Computed values

(In, La) co-doped layered hexagonal AlN with 4.17% In and 4.17% La on the cation sites, layers held flat, zero pressure, one Al44In2La2N48 SQS | r²SCAN (remark: not checked against measurements) | lattice constant a 3.349 Å | c-axis lattice parameter 4.294 Å
(Zn, Ti) co-doped layered hexagonal GaN with 8.33% Zn and 8.33% Ti on the cation sites, layers held flat, lattice-matched in plane to wurtzite (0001), biaxially strained by -2%, one SQS supercell (Ga40Zn4Ti4N48) | r²SCAN+rVV10 (remark: not checked against measurements) | lattice constant a 3.132 Å | c-axis lattice parameter 5.152 Å
AlN in the NaCl (B1) structure containing 8.33% boron and 8.33% lanthanum on the metal sites, zero pressure, one Al40B4La4N48 SQS | r²SCAN+rVV10 (remark: not checked against measurements) | lattice constant a 4.216 Å
ZnS in the flat-layer P6_3/mmc-type hexagonal structure (planarity imposed), 50% of cation sites occupied by Mg, zero pressure, one Zn24Mg24S48 SQS | r²SCAN+rVV10 (remark: not checked against measurements) | lattice constant a 4.116 Å | c-axis lattice parameter 5.477 Å
Ruddlesden-Popper Sr5Ti4O13 with 2 Ca for Sr in 2 formula units, lowest arrangement found, stress-free, space group Cc, the ideal Ruddlesden-Popper cell's axes a ≤ b | r²SCAN+rVV10 (remark: not checked against measurements) | a 3.891 Å | lattice parameter b 3.891 Å | c-axis lattice constant 35.425 Å | volume per formula unit 268.19 Å^3 | avg. ∠M–X–M (X = anion linking MX₆ octahedra) 172.0 degrees | largest deviation of α, β or γ from 90° 0.2 degrees
C-doped Pca2₁ Hf0.5Zr0.5O2 with C substituting on 3.12% of the anion sublattice and compensating O vacancies on 3.12% of O sites, zero pressure, one Hf16Zr16C2O60 SQS | DFT-LDA (remark: not checked against measurements) | lattice constant a 5.168 Å | lattice constant b 5.022 Å | c-axis lattice parameter 5.038 Å
(Li, Nb) co-doped layered hexagonal GaN with 4.17% Li and 4.17% Nb on the cation sites, layers held flat, zero pressure, one Ga44Li2Nb2N48 SQS | GGA-PBEsol (remark: not checked against measurements) | lattice constant a 3.317 Å | c-axis lattice parameter 4.717 Å
polar o-Hf0.75Zr0.25O2 with 12.5% of the cations replaced by Y and 3.12% of the O sites left vacant as compensation, zero pressure, one Hf21Zr7Y4O62 SQS | DFT-LDA | lattice constant a 5.193 Å | lattice constant b 5.025 Å | c-axis lattice parameter 5.069 Å
wurtzite ZnO with Na on 25% of the cation sites and Al on 25% of the cation sites, stress-free, one quasi-random Zn24Na12Al12O48 cell | DFT-LDA (remark: not checked against measurements) | lattice constant a 3.235 Å | c-axis lattice parameter 5.115 Å
layered hexagonal (held flat) ZnO with Li on 4.17% of the cation sites and Sc on 4.17% of the cation sites, stress-free, one quasi-random Zn44Li2Sc2O48 cell | DFT-LDA (remark: not checked against measurements) | lattice constant a 3.376 Å | c-axis lattice parameter 4.415 Å
ZB GaN containing 4.17% strontium and 4.17% silicon (cation basis), zero pressure, one Ga44Sr2Si2N48 SQS | DFT-LDA (remark: not checked against measurements) | lattice constant a 4.483 Å
rock salt AlN with Be on 16.7% of the cation sites and Si on 16.7% of the cation sites, stress-free, one quasi-random Al32Be8Si8N48 cell | r²SCAN+rVV10 (remark: not checked against measurements) | lattice constant a 3.978 Å